Simulation summary

Within PBEsol+DMFT, tetragonal FeNi4Ge3 (P4/mmm, tetragonal) is found to have a largest persistent d-electron local moment in the paramagnet of 2.324 Bohr magnetons and a maximum short-time (τ = 0) d-shell moment of 2.587 Bohr magnetons.
cubic Ni2AuGa (Fm-3m, cubic) was studied in PBEsol+DMFT, where its largest persistent d-electron local moment in the paramagnet equals 0.088 Bohr magnetons, its maximum short-time (τ = 0) d-shell moment equals 0.980 Bohr magnetons and its quasiparticle mass enhancement equals 1.428.
Within PBEsol+DMFT, rhombohedral Ni3Se4O2 (R3, rhombohedral) is found to have a largest persistent d-electron local moment in the paramagnet of 0.159 Bohr magnetons, a maximum short-time (τ = 0) d-shell moment of 1.050 Bohr magnetons and a quasiparticle mass enhancement of 1.394.
Within PBEsol+DMFT, rhombohedral ScSbCr2O6 (R3, rhombohedral) (remark: not the ground state) is found to have a largest persistent d-electron local moment in the paramagnet of 2.898 Bohr magnetons and a maximum short-time (τ = 0) d-shell moment of 3.038 Bohr magnetons.
Within PBEsol+DMFT, monoclinic Mn2VO4 (C2/m, monoclinic) (on the lattice of Zn2VO4) is found to have a largest persistent d-electron local moment in the paramagnet of 4.728 Bohr magnetons and a maximum short-time (τ = 0) d-shell moment of 4.756 Bohr magnetons.
Within PBEsol+DMFT, orthorhombic V2WSi6 (C222, orthorhombic) is found to have a largest persistent d-electron local moment in the paramagnet of 0.219 Bohr magnetons, a maximum short-time (τ = 0) d-shell moment of 1.831 Bohr magnetons and a quasiparticle mass enhancement of 1.187.
TaMo3CN (Imm2) was studied in PBEsol+DMFT, where its largest persistent d-electron local moment in the paramagnet equals 0.060 Bohr magnetons, its maximum short-time (τ = 0) d-shell moment equals 1.741 Bohr magnetons and its quasiparticle mass enhancement equals 1.104.
tetragonal VPtO4 (I41md, tetragonal) was studied in PBEsol+DMFT (remark: not the ground state), where its largest persistent d-electron local moment in the paramagnet equals 0.993 Bohr magnetons, its maximum short-time (τ = 0) d-shell moment equals 1.576 Bohr magnetons and its quasiparticle mass enhancement equals 5.023.